Computed values

According to DFT-PBEsol, In1 N3 Sc1 Y1 (No. 107) (under biaxial strain of -1% in the (100) plane) has a hole mass (harmonic mean over directions) of 0.389 m_e, an energy relative to the unstrained cell of 3.067 meV/atom and a mean in-plane stress, positive in tension of -3.888 GPa. According to DFT (r2SCAN), Mo1 O12 W3 (No. 8) (uniaxially strained by +2.4% along [100], zero transverse strain) (remark: doubtful) has a hole mass (harmonic mean over directions) of 1.776 m_e and an energy relative to the unstrained cell of 5.551 meV/atom. In experiments on MgSiO3 (perovskite, Pnma), the shear modulus is 184.2 GPa (298 K, Voigt-Reuss-Hill average). In experiments on MgSiO3 (phase not stated), the Young's modulus is 90 GPa (ceramic). According to DFT-PBEsol, MgSiO3 (magnesium metasilicate) (No. 155) has a hole mass (harmonic mean over directions) of 2.696 m_e, a shear modulus (Hill average) of 129.1 GPa, a Young's modulus (Hill average) of 323.0 GPa, an elastic constant C11 of 378.3 GPa and an elastic constant C12 of 150.0 GPa. At the rSCAN level, Pb2ZrSnO6 (P4mm) shows a hole mass (harmonic mean over directions) of 0.708 m_e. According to DFT (LDA), K2LiSbI6 (Fm-3m) (remark: doubtful) has a hole mass (harmonic mean over directions) of 0.719 m_e. According to DFT-PBE, C5 Si4 Sn1 (No. 156) has a hole mass (harmonic mean over directions) of 0.598 m_e. According to DFT (r2SCAN), Ga1 In1 O6 Sc2 (No. 8) (-0.75% [010] uniaxial strain) (remark: doubtful) has a hole mass (harmonic mean over directions) of 2.591 m_e. According to DFT-PBEsol, Al2 Bi1 Lu1 O6 (No. 146) (under biaxial strain of +2.4% in the (0001) plane) has a hole mass (harmonic mean over directions) of 1.572 m_e. At the DFT (r2SCAN) level, Al1 Ga5 P6 (No. 21) (under biaxial strain of +2.4% in the (001) plane) shows a hole mass (harmonic mean over directions) of 0.247 m_e, an energy relative to the unstrained cell of 10.35 meV/atom and a mean in-plane stress, positive in tension of 3.306 GPa. As measured, unstrained Se (trigonal, P3121) has a hole mass of 1.4 m_e (density-of-states). At the GLLB-SC level, trigonal Se (P3121) (+2% uniaxial strain along [11-20]) (remark: doubtful) shows a hole mass (harmonic mean over directions) of 0.416 m_e. According to vdW-DF-C09, Pb1 S2 Zn1 (No. 187) (remark: doubtful: the gap is so narrow that the bands may be inverted) has a hole mass (harmonic mean over directions) of 1.183 m_e. According to DFT (r2SCAN), YAlO3 (yttrium monoaluminate) (No. 74) (remark: doubtful) has a hole mass (harmonic mean over directions) of 1.005 m_e.